| Formula | Space group | Case | Functional | Remark | Result |
|---|---|---|---|---|---|
| HfZrO<sub>4</sub> | #7 | W on the Hf site adjacent to Y on the Zr site (W<sub>Hf</sub>–Y<sub>Zr</sub>), polar orthorhombic phase, Hf and Zr in alternate (001) planes, charge +1, atom: Y with 8 O at 2.21 to 3.00 Å, part of the defect | r2SCAN | - | Bader charge of Y (ground state) 2.25 e |
| TaSi<sub>2</sub> | #180 | Y diffusion via vacancies, on Ta's site, paired with a vacancy of Ta | r2SCAN | - | Bader charge of Y (at the transition state) 1.33 e; magnetic moment of Y (at the transition state) 0 μB; relaxation volume (at the transition state) 16.4 Å³; shortest Y-Si distance (at the transition state) 2.68 Å; shortest Y-Ta distance (at the transition state) 3.26 Å |
| an extra Y atom in amorphous Ta2O5 | - | charge +3, mean over cells' lowest sites | r2SCAN | a learned potential made the glass | Bader charge of Y 2.31 e; net spin moment 0.0 μB |
| cubic Y<sub>2</sub>O<sub>3</sub> | #206 | Ge on the Y site adjacent to the O self-interstitial (Ge<sub>Y</sub>–O<sub>i</sub>), charge +1, on the Y site with 6 O at 2.25 to 2.33 Å, atom: Y with 7 O at 2.18 to 2.69 Å, 2.7 Å from the defect | r2SCAN | - | Bader charge of Y (ground state) 2.22 e; change in the Bader charge of Y (from the perfect crystal) 0.02 e |
| HfN | Fm-3m | Y migration by the vacancy mechanism, on Hf's site, paired with a vacancy of Hf | r2SCAN | - | Bader charge of Y (in the lowest state) 1.75 e; magnetic moment of Y (in the lowest state) 0 μB; relaxation volume (in the lowest state) 1.9 Å³; shortest Y-N distance (in the lowest state) 2.34 Å |